## Cu6RhO8 in No. 2
r2SCAN results
enthalpy of formation: -0.73 eV/atom

## CaTh2N3F in No. 63
r2SCAN+rVV10 results
magnetic moment per atom: 0.00 μ_B/atom

## VW2CoB3 in Cmcm
r2SCAN results
average volume per atom: 9.8 Å^3/atom

## SnNb2AsO7F in No. 7
r2SCAN+rVV10 results
magnetic moment per atom: 0.00 μ_B/atom

## Cu5O5N in No. 2
r2SCAN+U+rVV10 results
average volume per atom: 11.4 Å^3/atom

## GaTaMo2Te3 in No. 11
r2SCANh results
theoretical bandgap energy: 0.28 eV

## W2Os5SiB2 in No. 127
r2SCAN results
magnetic moment per atom: 0.00 μ_B/atom

## FeIr2Zn in No. 187
r2SCAN results
average volume per atom: 13.6 Å^3/atom

## NiVTcO7 in No. 147
r2SCAN+U+rVV10 results
bulk modulus: 58 GPa

## Zn2Mo3O8 in No. 186
r2SCAN+U+rVV10 results
magnetic moment per atom: 0.00 μ_B/atom

## LaYTeO6 in No. 19
r2SCAN results
average volume per atom: 14.3 Å^3/atom

## Cu14MgO16 in No. 2
r2SCAN+U+rVV10 results
ρ_calc: 6.22 g/cc
energy relative to competing phases: 73 meV per atom
total DOS at the Fermi energy: 0.17 per eV per atom